HSE06 defect energies in mass action gives 4H-SiC, doped with 10^19.95 cm⁻³ Al, grown at 1900 °C with anion share 1 (remark: in holes, at the solubility limit) a log10 of the doping limit per cm³ of 18.85. VASP (PBEsol with hybrid band edges) gives ZnTe (dopant: P, doping density: 10^16.9/cm³, growth: 400 °C at anion share 0.3) (remark: in holes, at the solubility limit) a log10 of the doping limit per cm³ of 17.11. VASP (PBEsol) predicts that the 4H polytype of SiC containing 10^19.95 Al dopant atoms/cm³ after growth at 1600 °C in a 10^−1 bar hydrogen ambient with anion share 1 (remark: hydrogen from H2 or its compound with the anion, whichever gives it the lower chemical potential; in holes, at the solubility limit) has a log10 of the doping limit per cm³ of 19.63. HSE06 (33% exact exchange in cubic BN) defect energies in mass action gives diamond (C), doped with 10^17.5 cm⁻³ B, grown at 800 °C with 10^−1 bar of hydrogen, annealed at 600 °C (remark: hydrogen from H2 or its compound with the anion, whichever gives it the lower chemical potential; in holes, at the solubility limit) a log10 of the doping limit per cm³ of 15.54. HSE (32% exact exchange) defect energies with charge neutrality predicts that 90%-Al AlGaN with Si doping of 10^18.7/cm³ at a growth temperature of 1120 °C and a relative chemical potential Δμ(N) of −0.18 eV (remark: the most electrons that any dose of the donor gives) has a log10 of the doping limit per cm³ of 15.70. VASP (PBEsol) predicts that MoS₂ (dopant: Nb, doping density: 10^20.3/cm³, growth: 700 °C at anion share 0.9) (remark: in holes, at the solubility limit) has a log10 of the doping limit per cm³ of 20.78. VASP (PBEsol with hybrid band edges) gives GaAs (dopant: Zn, doping density: 10^19.3/cm³, growth: 900 °C at anion share 0.8) (remark: in holes, at the solubility limit) a log10 of the doping limit per cm³ of 20.21. Our DFT code (r2SCAN) gives Si_(1−x)Ge_x (x = 10%) doped with 10^19.45 cm⁻³ B and grown at 425 °C (remark: in holes, at the solubility limit) a log10 of the doping limit per cm³ of 17.72.